Formula, Symmetry, System, Method, Largest shift of a host atom [Å]
ordered W0.5Mo0.5S2, "P-6m2, #187", "neutral interstitial Cu atom, biaxially strained by +3% in the (0001) plane, cell of 24 atoms", PBE+D3(BJ), 0.202
Mo2SSe2Te, "P3m1, #156", "neutral interstitial F atom, supercell size: 24 atoms", r²SCAN+D3(BJ), 0.327